DFT results

r²SCAN run on TlNbO4 [C2/c] finished: magnetic moment per atom = 0.00 Bohr magnetons per atom
PBEsol run on HfSn3 [P42/mnm] finished: theoretical bandgap energy = 0.00 eV
r²SCAN run on ZrTiB4 [P6/mmm] finished: shear modulus μ = 250 GPa, E-modulus = 562 GPa
r²SCAN+rVV10 run on HgAsP [R3m] finished: crystallographic density D_x = 6.85 g/cm3, energy above the convex hull of competing phases = 63 meV atom⁻¹, cohesion energy = 2.39 eV/atom
r²SCAN run on LiAu7 [I4/mmm], (114)-oriented surface finished: WF = 4.91 eV
r²SCAN run on manganese(II) pyroarsenate [C2/c] finished: formation enthalpy = -1.64 eV/atom
r²SCAN+rVV10 run on BaSr2Ge4Se [I4/mcm], V_Se^0, Se-rich conditions finished: formation energy E_f = 4.56 eV
HSE06 with spin-orbit coupling run on Be2PoTe [P3m1] finished: theoretical bandgap energy = 1.80 eV
r²SCAN run on TaRhGe [F-43m] finished: magnetic moment per atom = 0.00 Bohr magnetons per atom
r²SCAN+rVV10 run on Zn15SiSe6S10 [R3m], V_Zn^0, Zn-rich conditions finished: formation energy E_f = 0.11 eV
HSE06 run on CsScSe2 [R-3m] finished: formation enthalpy = -1.76 eV/atom
r²SCAN+rVV10 run on AlW3Te6 [Imm2] finished: crystallographic density D_x = 8.81 g/cm3, energy above the convex hull of competing phases = 201 meV atom⁻¹, cohesion energy = 4.40 eV/atom
HSE06 run on zirconium trisulfide [P21/m] finished: theoretical smallest valence-to-conduction band separation at the same k-point = 2.06 eV, theoretical E_g^SOC = 1.92 eV [experimental value: smallest direct gap = 2.57 eV (ZrSe3 type, single crystal, E perpendicular to b, optical absorption), optical gap = 2.17 eV (monoclinic, single crystal, optical transmission)]
r²SCAN+U+rVV10 run on Cr3Ge2O7Cl3 [R3m] finished: shear modulus μ = 35 GPa, E-modulus = 83 GPa
r²SCAN run on Ti3NbN4 [Cmmm] finished: shear modulus μ = 185 GPa, E-modulus = 462 GPa
r²SCAN run on CuGe12Si16P3 [P1], (001)-oriented surface finished: γ_surf = 1.06 J/m²